1. adsorbate-free Cu(100) surface, ordered monolayer of the alcohol C18H38O (R-OH → RO* + ½ H2, R = octadecyl), 3.94 molecules per nm², 1 per cell: r²SCAN+rVV10 on rev-vdW-DF2 geometries (remark: not checked against measurements) reaction energy per molecule (from the uncoated surface and the gas, negative if favourable) -2.08 eV, work function of the uncoated surface 4.66 eV
2. 8-formula-unit perovskite SrZrO3 supercell with 1 Bi_Sr and 1 K_Sr, lowest arrangement found, stress-free, space group P1, pseudocubic axes a ≤ b ≤ c: PBEsol (remark: the same calculation in PBEsol on the r2SCAN+rVV10 structure missed its lab check; functionals give different space groups) optical permittivity along a 4.87, optical permittivity along b 4.84, optical permittivity along c 4.87
3. Ge on Si's site near the interface of HfO2/SiO2 on Si(001), 0.2 Å into the amorphous HfO2 from interface 2, the first interface of SiO2 with HfO2, at a site bonded to 4 O: HSE06 (remark: one site in one model) net spin moment (charge state 0) 0.00 μB, length of the Ge atom's shortest bond, to O (charge state 0) 1.677 Å, intrinsic atomic orbital (IAO) charge of the Ge atom (charge state 0) 1.60 e
4. SiH2Cl2* → SiH2Cl* + Cl* step on Si-terminated NbSi2(10-12) at a N(CH3)2 precoverage of 3.9 nm⁻², 1.53 nm² cell: r²SCAN+rVV10//rev-vdW-DF2 (remark: the same calculation in rev-vdW-DF2 missed its lab check on clean surfaces' barriers; the barrier may be far too high, as the path may not begin at the reactant's lowest pose; the layer rearranges into a higher form than its reference, and a lower one may exist; getting through the layer probably has a higher barrier; the saddle is mainly another motion than the bond's breaking; it binds differently on the clean surface; further bonds break past the saddle) energy of the transition state less that on the clean surface, both relative to the gas 0.77 eV